Ti2Pt2GeSi [R3m], +1.6% biaxial strain in the (0001) plane | GGA-PBE | hole effective mass (harmonic mean over directions): 0.686 m_0 | energy relative to the unstrained structure: 7.447 meV per atom | mean in-plane stress σ∥ (positive = tensile): 4.504 GPa
Ba2O6TiZr [Amm2], ε_biax = +3% in the (001) plane, all other strains zero | GGA-PBEsol | hole effective mass (harmonic mean over directions): 1.315 m_0 | mean in-plane stress σ∥ (positive = tensile): 9.287 GPa
orthorhombic perovskite BaO3Ti | DFT-LDA (remark: doubtful) | hole effective mass (harmonic mean over directions): 1.375 m_0
BLiS2 [P3m1] | r2SCAN meta-GGA | hole effective mass (harmonic mean over directions): 0.902 m_0
InS, sheet, -0.75% uniaxial strain in its plane, at right angles to a shortest lattice vector | PBE+SOC (remark: doubtful) | hole effective mass (harmonic mean over directions): 3.611 m_0
P4S5 [P2_1/m] | LAK (remark: doubtful) | hole effective mass (harmonic mean over directions): 1.619 m_0
F4MgSr [P4/nmm] | GLLB-SC (remark: doubtful) | hole effective mass (harmonic mean over directions): 1.623 m_0
Al2As3Ga2P [P-4m2], ε_biax = +1% in the (001) plane, all other strains zero | DFT-LDA | hole effective mass (harmonic mean over directions): 0.160 m_0
O5SnW [Pmn2_1], +1.5% [100] uniaxial strain | GGA-PBE | hole effective mass (harmonic mean over directions): 2.513 m_0 | energy relative to the unstrained structure: 2.104 meV per atom | uniaxial normal stress (compression negative): 3.200 GPa
B2NP [P3m1] | WC | hole effective mass (harmonic mean over directions): 0.329 m_0
GaN2Y [R-3m] | rev-vdW-DF2 | hole effective mass (harmonic mean over directions): 0.672 m_0 | single-crystal elastic constant C11: 299.9 GPa | single-crystal elastic constant C12: 134.3 GPa | single-crystal elastic constant C13: 90.28 GPa | single-crystal elastic constant C33: 323.0 GPa
AlInN4Y2 [P3m1] | PW91 (remark: doubtful) | hole effective mass (harmonic mean over directions): 0.448 m_0